At the transition-state theory on rev-vdW-DF2//r2SCAN+rVV10 level, H2O adsorbed on a full inhibitor layer of ethanol (bound by EtOH → C2H5O* + ½ H2; 5.9 per nm²) on bare Mo(110) (1.54 nm² cell) (remark: r2SCAN+rVV10 missed its lab check on layers' densities and losses; includes a rearrangement of the surface; the reference surface relaxed to a lower form) shows a molecular desorption activation energy from the local Arrhenius slope at 250 °C of 0.44 eV, a log10 k_des (k_des in s⁻¹) for desorption of the intact molecule at 150 °C of 11.6 and a log10 k_des (k_des in s⁻¹) for desorption of the intact molecule at 250 °C of 12.6.

At the transition-state theory on ωB97M-V//r2SCAN+rVV10 level, (2,4-dimethylpentadienyl)(ethylcyclopentadienyl)ruthenium adsorbed on a full inhibitor layer of butylphosphonic acid (bound by BuPO3H2 + OH* → PC4H10O3* + H2O; 3.4 per nm²), less one molecule per cell, on amorphous SiO2 with 4.1 OH per nm² (1.45 nm² cell) (remark: not checked against measurements; one patch of a glass that a learned potential made; the slab has a lower form; with estimated vibrations) shows a molecular desorption activation energy from the local Arrhenius slope at 250 °C of 0.95 eV, a log10 k_des (k_des in s⁻¹) for desorption of the intact molecule at 150 °C of 7.5, a log10 k_des (k_des in s⁻¹) for desorption of the intact molecule at 250 °C of 9.7 and a log10 k_des (k_des in s⁻¹) for desorption of the intact molecule at 350 °C of 11.2.

At the transition-state theory on rev-vdW-DF2//r2SCAN+rVV10 level, dichlorobis(cyclopentadienyl)hafnium adsorbed on a full inhibitor layer of acetylacetone (enol) (bound by Hacac → C5H7O2* + ½ H2; 2.5 per nm²) on clean Ru(0001) (cell footprint 1.57 nm²) (remark: not checked against measurements; with estimated vibrations) shows a molecular desorption activation energy from the local Arrhenius slope at 250 °C of 0.73 eV, a log10 k_des (k_des in s⁻¹) for desorption of the intact molecule at 150 °C of 9.0, a log10 k_des (k_des in s⁻¹) for desorption of the intact molecule at 250 °C of 10.7 and a log10 k_des (k_des in s⁻¹) for desorption of the intact molecule at 350 °C of 11.8.

At the transition-state theory on optB88-vdW//r2SCAN+rVV10 level, bis(acetylacetonato)dioxomolybdenum adsorbed on a full inhibitor layer of acetic acid (bound by AcOH + NH2* → C2H3O2* + NH3; 4.3 per nm²), less one molecule per cell, on a-Si3N4 with an areal density of 4.3 per nm² for NH2 and 4.3 per nm² for NH (cell footprint 1.16 nm²) (remark: not checked against measurements; crowded by its periodic images; one patch of a glass that a learned potential made; the slab has a lower form; with estimated vibrations) shows a molecular desorption activation energy from the local Arrhenius slope at 250 °C of 1.22 eV, a log10 k_des (k_des in s⁻¹) for desorption of the intact molecule at 150 °C of 4.0, a log10 k_des (k_des in s⁻¹) for desorption of the intact molecule at 250 °C of 6.8 and a log10 k_des (k_des in s⁻¹) for desorption of the intact molecule at 350 °C of 8.7.

At the transition-state theory on rev-vdW-DF2//r2SCAN+rVV10 level, MoOCl4 adsorbed on a full inhibitor layer of (dimethylamino)trimethylsilane (bound by SiMe3(NMe2) → SiC5H14N* + ½ H2; 2.0 per nm²), less one molecule per cell, on bare W(110) (1.48 nm² cell) (remark: not checked against measurements; with estimated vibrations) shows a molecular desorption activation energy from the local Arrhenius slope at 400 °C of 5.23 eV, a log10 k_des (k_des in s⁻¹) for desorption of the intact molecule at 250 °C of -32.5, a log10 k_des (k_des in s⁻¹) for desorption of the intact molecule at 400 °C of -21.2 and a log10 k_des (k_des in s⁻¹) for desorption of the intact molecule at 550 °C of -14.1.

According to transition-state theory on r2SCAN+rVV10, tricarbonyl(trimethylenemethane)ruthenium adsorbed on a full inhibitor layer of aniline (bound by aniline → C6H6N* + ½ H2; 2.0 per nm²) on clean Co(0001) (cell footprint 1.47 nm²) (remark: not checked against measurements; it binds more strongly between the inhibitors; rates may be too high at low temperature; the inhibitors move aside, over an unknown barrier; with estimated vibrations) has a molecular desorption activation energy from the local Arrhenius slope at 250 °C of 0.57 eV, a log10(A_des / s⁻¹) for molecular desorption at 250 °C of 17.6, a log10 k_des (k_des in s⁻¹) for desorption of the intact molecule at 150 °C of 10.7, a log10 k_des (k_des in s⁻¹) for desorption of the intact molecule at 250 °C of 12.1 and a log10 k_des (k_des in s⁻¹) for desorption of the intact molecule at 350 °C of 12.9.

According to transition-state theory on optB88-vdW//r2SCAN+rVV10, bis(ethylcyclopentadienyl)ruthenium adsorbed on a full inhibitor layer of bis(dimethylamino)dimethylsilane (bound by SiMe2(NMe2)2 + H* → SiC4H12N* + C2H7N; 2.0 per nm²) on amorphous TiO2 with 4.1 OH per nm² (1.46 nm² cell) (remark: not checked against measurements; one patch of a glass that a learned potential made; with estimated vibrations) has a molecular desorption activation energy from the local Arrhenius slope at 250 °C of 0.92 eV, a log10 k_des (k_des in s⁻¹) for desorption of the intact molecule at 150 °C of 7.2, a log10 k_des (k_des in s⁻¹) for desorption of the intact molecule at 250 °C of 9.3 and a log10 k_des (k_des in s⁻¹) for desorption of the intact molecule at 350 °C of 10.8.

At the transition-state theory on HSE06-D3(BJ)//r2SCAN+rVV10 level, butylphosphonic acid adsorbed on amorphous HfO2 surface with an OH density of 6.7 nm⁻² (cell footprint 1.19 nm²) (remark: not checked against measurements; one patch of a glass that a learned potential made) shows a molecular desorption activation energy from the local Arrhenius slope at 250 °C of 2.32 eV, a log10 k_des (k_des in s⁻¹) for desorption of the intact molecule at 150 °C of -6.8, a log10 k_des (k_des in s⁻¹) for desorption of the intact molecule at 250 °C of -1.5, a log10 k_des (k_des in s⁻¹) for desorption of the intact molecule at 350 °C of 2.1 and a log10 k_des (k_des in s⁻¹) for desorption of the intact molecule at 450 °C of 4.6.

According to transition-state theory on r2SCAN+rVV10, acetic acid adsorbed on bare TiN(100) slab (cell footprint 1.16 nm²) (remark: not checked against measurements; its electronic state is in doubt) has a molecular desorption activation energy from the local Arrhenius slope at 250 °C of 1.16 eV, a log10(A_des / s⁻¹) for molecular desorption at 250 °C of 17.2, a log10 k_des (k_des in s⁻¹) for desorption of the intact molecule at 150 °C of 3.3, a log10 k_des (k_des in s⁻¹) for desorption of the intact molecule at 250 °C of 5.9, a log10 k_des (k_des in s⁻¹) for desorption of the intact molecule at 350 °C of 7.7 and a log10 k_des (k_des in s⁻¹) for desorption of the intact molecule at 450 °C of 9.0.

At the transition-state theory on optB88-vdW//r2SCAN+rVV10 level, methoxo(methyl)bis(methylcyclopentadienyl)hafnium adsorbed on a full inhibitor layer of pyridine (bound by pyridine → C5H4N* + ½ H2; 4.7 per nm²), less one molecule per cell, on clean Cu(111) (cell footprint 1.48 nm²) (remark: not checked against measurements; with estimated vibrations) shows a molecular desorption activation energy from the local Arrhenius slope at 250 °C of 1.11 eV, a log10 k_des (k_des in s⁻¹) for desorption of the intact molecule at 150 °C of 5.5, a log10 k_des (k_des in s⁻¹) for desorption of the intact molecule at 250 °C of 8.1 and a log10 k_des (k_des in s⁻¹) for desorption of the intact molecule at 350 °C of 9.8.

According to transition-state theory on optB88-vdW//r2SCAN+rVV10, tricarbonyl(trimethylenemethane)ruthenium adsorbed on a full inhibitor layer of acetylacetone (enol) (bound by Hacac + OH* → C5H7O2* + H2O; 2.8 per nm²), less one molecule per cell, on wz-CoO(0001) with 5.7 bridging OH nm⁻², as a model of the native oxide on cobalt (cell footprint 1.40 nm²) (remark: not checked against measurements; this method nearly closes the oxide's gap; with estimated vibrations) has a molecular desorption activation energy from the local Arrhenius slope at 250 °C of 0.67 eV, a log10 k_des (k_des in s⁻¹) for desorption of the intact molecule at 150 °C of 9.5, a log10 k_des (k_des in s⁻¹) for desorption of the intact molecule at 250 °C of 11.1 and a log10 k_des (k_des in s⁻¹) for desorption of the intact molecule at 350 °C of 12.1.

According to transition-state theory on ωB97M-V//r2SCAN+rVV10, bis(acetylacetonato)dioxomolybdenum adsorbed on AlN(0001) with θ(NH2) = 0.75 and θ(NH3) = 0.25 per top-layer Al atom (cell footprint 1.00 nm²) (remark: not checked against measurements; crowded by its periodic images; the polar slab has an unscreened field) has a molecular desorption activation energy from the local Arrhenius slope at 250 °C of 1.01 eV, a log10 k_des (k_des in s⁻¹) for desorption of the intact molecule at 150 °C of 7.0, a log10 k_des (k_des in s⁻¹) for desorption of the intact molecule at 250 °C of 9.3, a log10 k_des (k_des in s⁻¹) for desorption of the intact molecule at 350 °C of 10.9 and a log10 k_des (k_des in s⁻¹) for desorption of the intact molecule at 450 °C of 12.0.

According to transition-state theory on rev-vdW-DF2//r2SCAN+rVV10, MoCl5 adsorbed on a full inhibitor layer of ethanol (bound by EtOH + OH* → C2H5O* + H2O; 5.6 per nm²) on model native oxide of Cu: Cu2O(100), bridging OH coverage 5.6 per nm² (cell footprint 1.43 nm²) (remark: not checked against measurements; the adsorbed precursor is ionized, so this holds only at about one per cell; with estimated vibrations) has a molecular desorption activation energy from the local Arrhenius slope at 400 °C of 0.70 eV, a log10 k_des (k_des in s⁻¹) for desorption of the intact molecule at 250 °C of 9.7, a log10 k_des (k_des in s⁻¹) for desorption of the intact molecule at 400 °C of 11.3 and a log10 k_des (k_des in s⁻¹) for desorption of the intact molecule at 550 °C of 12.2.

According to transition-state theory on optB88-vdW//r2SCAN+rVV10, (dimethylamino)trimethylsilane adsorbed on amorphous Si2N2O surface terminated with 1.7 NH2, 3.4 OH and 3.4 NH groups per nm² (cell footprint 1.18 nm²) (remark: not checked against measurements; one patch of a glass that a learned potential made; the slab has a lower form) has a molecular desorption activation energy from the local Arrhenius slope at 250 °C of 0.84 eV, a log10 k_des (k_des in s⁻¹) for desorption of the intact molecule at 150 °C of 8.1, a log10 k_des (k_des in s⁻¹) for desorption of the intact molecule at 250 °C of 10.0, a log10 k_des (k_des in s⁻¹) for desorption of the intact molecule at 350 °C of 11.3 and a log10 k_des (k_des in s⁻¹) for desorption of the intact molecule at 450 °C of 12.2.

According to transition-state theory on optB88-vdW//r2SCAN+rVV10, MoO2Cl2 adsorbed on a full inhibitor layer of 1,2-ethanedithiol (bound by ethanedithiol + OH* → C2H5S2* + H2O; 2.7 per nm²), less one molecule per cell, on amorphous Al2O3 surface with an OH density of 7.2 nm⁻² (cell footprint 1.11 nm²) (remark: not checked against measurements; one patch of a glass that a learned potential made; the slab has a lower form; with estimated vibrations) has a molecular desorption activation energy from the local Arrhenius slope at 400 °C of 1.51 eV, a log10 k_des (k_des in s⁻¹) for desorption of the intact molecule at 250 °C of 4.2, a log10 k_des (k_des in s⁻¹) for desorption of the intact molecule at 400 °C of 7.5 and a log10 k_des (k_des in s⁻¹) for desorption of the intact molecule at 550 °C of 9.5.

According to transition-state theory on r2SCAN+rVV10, aniline adsorbed on amorphous MoO3 with 4.1 OH per nm² (a model of molybdenum's native oxide) (1.46 nm² cell) (remark: not checked against measurements; an electron probably moves on adsorption; one patch of a glass that a learned potential made; the adsorbed molecule is an ion) has a molecular desorption activation energy from the local Arrhenius slope at 250 °C of 1.02 eV, a log10(A_des / s⁻¹) for molecular desorption at 250 °C of 16.6, a log10 k_des (k_des in s⁻¹) for desorption of the intact molecule at 150 °C of 4.3, a log10 k_des (k_des in s⁻¹) for desorption of the intact molecule at 250 °C of 6.7, a log10 k_des (k_des in s⁻¹) for desorption of the intact molecule at 350 °C of 8.3 and a log10 k_des (k_des in s⁻¹) for desorption of the intact molecule at 450 °C of 9.4.

According to transition-state theory on optB88-vdW//r2SCAN+rVV10, H2 adsorbed on a full inhibitor layer of (dimethylamino)trimethylsilane (bound by SiMe3(NMe2) + H* → SiC3H9* + C2H7N; 3.9 per nm²) on amorphous Ta2O5 with 4.7 OH per nm² (1.27 nm² cell) (remark: r2SCAN+rVV10 missed its lab check on layers' densities and losses; one patch of a glass that a learned potential made; the slab has a lower form) has a molecular desorption activation energy from the local Arrhenius slope at 250 °C of 0.01 eV, a log10 k_des (k_des in s⁻¹) for desorption of the intact molecule at 150 °C of 12.1, a log10 k_des (k_des in s⁻¹) for desorption of the intact molecule at 250 °C of 12.1, a log10 k_des (k_des in s⁻¹) for desorption of the intact molecule at 350 °C of 12.1 and a log10 k_des (k_des in s⁻¹) for desorption of the intact molecule at 450 °C of 12.1.